{"compound": "Ta₆MnCo₉Si₂", "space_group": "#164", "method": "r²SCAN", "bulk modulus [GPa]": 253}
{"compound": "BaCoPtO₄", "space_group": "#11", "method": "r²SCAN+U", "volume [Å³ per atom]": 14.5}